SrPbGe₂O₆ (space group Fm-3m), [111] axis strained uniaxially by -0.75% by LDA -> mean atomic volume 11 Å3/atom
Pb₂BiNbO₆ (space group C2/m) by r²SCAN -> mean atomic volume 15 Å3/atom
Ta4N5 (space group I4/m), -4.5% uniaxial strain along [100] by CHGNet 0.3.0 (machine-learned potential) -> mean atomic volume 11 Å3/atom
BaAuP (space group I-4m2) by PET-OMat-S (machine-learned potential) -> mean atomic volume 27 Å3/atom
BaPt₂P (space group I4₁/amd), +4.5% (110) biaxial strain by r²SCAN -> mean atomic volume 27 Å3/atom
TaGeW₂Si₂ (space group Amm2), at p = 10 GPa by GGA-PBEsol -> mean atomic volume 14 Å3/atom
PbHf₅C₃Ge₃ (space group P3m1) by GGA-PBEsol -> mean atomic volume 20 Å3/atom
ScPt₂Au (space group P4/mmm) by PET-OMAD-S (machine-learned potential) -> mean atomic volume 16 Å3/atom
Ge₂H₆Zn (space group P2₁/c) by rVV10 -> mean atomic volume 14 Å3/atom
Ca₂AlGaN₂ (space group P4mm) by SCAN -> mean atomic volume 16 Å3/atom
CuSn2Sb3 (space group Cm) by GGA-PBEsol -> mean atomic volume 31 Å3/atom
Hf₂TaMn₃ (space group R-3m) by r²SCAN -> mean atomic volume 16 Å3/atom